alpha-Al₂O₃, Ge-vacancy pair (Ge(Al)–V(O)), total spin moment of 0 μB in the -1 charge state and 1 μB in the -2 charge state
functional: r²SCAN
remark: a lower electronic state was found; the carrier changes its orbital on the way; one vibration describes it poorly; such barriers missed their lab check, and real ones can be far lower
classical electron capture barrier at charge -1 from the configuration coordinate diagram: 0.10 eV
non-radiative electron-capture barrier by Marcus theory, starting from charge state -1: 0.03 eV

reaction of HF with AlCl₂(H₂O)–PH₂ (model compound for AlP) that cleaves the Al–P linkage in aqueous solution, 3 additional explicit H₂O, etchant at 1 mol L⁻¹, path starting with binding of the new group at the metal center
functional: LC-ωPBE-D3(BJ)/SMD//B3LYP-D4
remark: this method missed its lab check; the change with temperature is unreliable; the metal has fewer neighbors than in many solids, so may react far more easily than its film; the metal may hold too few waters; ωB97M-V's barriers on metals are below measured ones
decadic logarithm of the Eyring–Polanyi rate per bond in s⁻¹ at 80 °C with etchant at 1 mol dm⁻³: 4.3